Calculated properties

| Compound | Space group | Case | Method | Result |
|---|---|---|---|---|
| K2NaUI6 | Fm-3m | - | SOGGA | maximum spin magnetic moment on a single atom 2.874 μ_B |
| EuAgSF | P4/nmm | - | HSE06 hybrid DFT | maximum spin magnetic moment on a single atom 6.706 μ_B |
| Li5CoSeO2 | P4/mmm | - | MS-PBEl | maximum spin magnetic moment on a single atom 1.835 μ_B |
| MnNiCl6 | P-31m | - | HSE06 hybrid DFT | maximum spin magnetic moment on a single atom 3.264 μ_B |
| CmS2 | P2_1/m | uniaxial strain ∥ [001]: +1.6% | HSE06 hybrid DFT | maximum spin magnetic moment on a single atom 6.773 μ_B |
| HoSb2O4Cl | P4/mmm | - | BLYP+U | maximum spin magnetic moment on a single atom 3.948 μ_B |
| C14H24N2NiO15P4 | C2/c | under biaxial strain of +2% in the (001) plane, other dimensions fixed | HSE06 hybrid DFT | maximum spin magnetic moment on a single atom 1.744 μ_B |
| ScAgCu2F8 | I-4 | +3.6% biaxial strain parallel to (001) | r2SCAN meta-GGA | maximum spin magnetic moment on a single atom 0.770 μ_B; elastic strain energy 15.45 meV/atom; mean in-plane stress σ_∥ (positive = tensile) 5.538 GPa |
| Fe7InCN | F-43m | - | HSE06 hybrid DFT | maximum spin magnetic moment on a single atom 3.163 μ_B |
| Cs2LiCrH6 | P-3m1 | collinear AFM, moments changing sign from one (0001) plane to the next | revTPSS | maximum spin magnetic moment on a single atom 2.930 μ_B |
| Sc2V2AsP3O16 | Cm | spins alternating (001) planes | GGA-PBEsol | maximum spin magnetic moment on a single atom 1.431 μ_B; energy difference E − E_FM (reference initialized as FM) -9.06 meV per V atom |
| V2S3O9 | P1 | - | r2SCAN meta-GGA | maximum spin magnetic moment on a single atom 1.830 μ_B |